Compound, Symmetry, Case, Method, Remark, Result
CrB-type NbB, -, "point defect S_{B}, 1 in 14", SCAN+rVV10, -, mean density of states in a window of roughly ±0.4 eV centred on E_F 0.303 states/eV per atom
Bi1 Ti3(100) surface, "I4/mcm, #140", 10.7 Å film, r2SCAN, -, mean density of states in a window of roughly ±0.2 eV centred on E_F 1.240 states/eV per atom
In1 S1 Sb1, "Cm, #8", -, SevenNet-l3i5+D3(BJ) (machine-learned potential), without LO-TO splitting, highest-frequency Γ mode without LO–TO splitting 277 1/cm
Ag1 Ba1 Cu1 Sb2, -, "(100) film, about 7 Å thick (on the ordered crystal's own axes), with Li for the outermost Cu", PBEsol, -, mean density of states in a window of roughly ±0.2 eV centred on E_F 0.471 states/eV per atom
Ba1 Cu1 Sc1 Te3(001) surface, "P21/m, #11", 9.2 Å film, HISS+SOC, -, theoretical VBM–CBM gap 1.77 eV
C1 Ge3 Si2 Sn2, "Cmm2, #35", "point defect V_{Ge}^0 (next to 3 Si and 1 Sn), 32-atom cell, from the pure elements", r2SCAN, -, E_f 2.96 eV
S8 Sb4 Si1, "F-43m, #216", -, HSE06, -, strong-absorption edge at α = 10 × 10⁴ cm⁻¹ 2.588 eV; optical reflectivity at a wavelength of 589 nm 29.93 %; n(589 nm) 3.416; extinction coefficient κ (λ = 589 nm) 0.015; n(193 nm) 1.891; extinction coefficient κ (λ = 193 nm) 2.117
In1 Rh2 Ta2, "I4/mmm, #139", -, HSE06, -, theoretical VBM–CBM gap 0.00 eV